First-principles data

r²SCAN with spin–orbit coupling gives Fe₁₂SiB₅ [Immm] a magnetic anisotropy constant of 0.29 MJ/m³, a magnetic anisotropy energy of 0.026 meV per magnetic atom, a magnetic anisotropy field of 0.40 T, a magnetic hardness parameter of 0.33 and a bound on the energy product of 449 kJ/m³.
r²SCAN with spin–orbit coupling gives Nb₃CoC [Cmcm] a magnetic anisotropy constant of 0.22 MJ/m³ and a magnetic anisotropy energy of 0.098 meV per magnetic atom.
r²SCAN with spin–orbit coupling gives MgFeRh₂ [P4/mmm] a magnetic anisotropy constant of -0.43 MJ/m³ and a magnetic anisotropy energy of -0.15 meV per magnetic atom.
r²SCAN with spin–orbit coupling gives V₂Ni₃Si [P6₃/mmc] a magnetic anisotropy constant of -0.088 MJ/m³ and a magnetic anisotropy energy of -0.019 meV per magnetic atom.
r²SCAN with spin–orbit coupling gives FeCoGa2 [P4/mmm] a magnetic anisotropy constant of 0.32 MJ/m³ and a magnetic anisotropy energy of 0.095 meV per magnetic atom.
r²SCAN with spin–orbit coupling gives RbCr(SeO₄)₂ [P3̄] a magnetic anisotropy constant of 0.022 MJ/m³ and a magnetic anisotropy energy of 0.025 meV per magnetic atom.
r²SCAN with spin–orbit coupling predicts that CoNi₃Ga₄ [I4/mmm] has a magnetic anisotropy constant of -0.014 MJ/m³ and a magnetic anisotropy energy of -0.0082 meV per magnetic atom.
r²SCAN with spin–orbit coupling predicts that Ca₃Co₄Ga₂ [C2/m] has a magnetic anisotropy constant of 0.46 MJ/m³, a magnetic anisotropy energy of 0.12 meV per magnetic atom, a magnetic anisotropy field of 4.0 T, a magnetic hardness parameter of 2.63 and a bound on the energy product of 17 kJ/m³.
r²SCAN with spin–orbit coupling gives MnRh₃Al₄ [Pmmm] a magnetic anisotropy constant of 0.34 MJ/m³ and a magnetic anisotropy energy of 0.23 meV per magnetic atom.
r²SCAN with spin–orbit coupling predicts that Co₃Ga₂Ge [Cmmm] has a magnetic anisotropy constant of 0.0070 MJ/m³ and a magnetic anisotropy energy of 0.0010 meV per magnetic atom.
r²SCAN with spin–orbit coupling gives V2CoPd6 [Fmmm] a magnetic anisotropy constant of 0.11 MJ/m³ and a magnetic anisotropy energy of 0.030 meV per magnetic atom.
r²SCAN with spin–orbit coupling gives Tl₃Bi₂CrSe₆ [C2/m] a magnetic anisotropy constant of 0.019 MJ/m³ and a magnetic anisotropy energy of 0.038 meV per magnetic atom.
r²SCAN with spin–orbit coupling gives Sc₅Co₄Ag [P4/mmm] a magnetic anisotropy constant of 0.0090 MJ/m³ and a magnetic anisotropy energy of 0.0023 meV per magnetic atom.
r²SCAN with spin–orbit coupling gives Sr₃CoO₅ [I4/mcm] a magnetic anisotropy constant of 0.32 MJ/m³ and a magnetic anisotropy energy of 0.26 meV per magnetic atom.
r²SCAN with spin–orbit coupling gives TiCrSb [Pnma] a magnetic anisotropy constant of 0.26 MJ/m³ and a magnetic anisotropy energy of 0.089 meV per magnetic atom.
r²SCAN with spin–orbit coupling predicts that FeRh₃ [Cmmm] has a magnetic anisotropy constant of 0.56 MJ/m³ and a magnetic anisotropy energy of 0.19 meV per magnetic atom.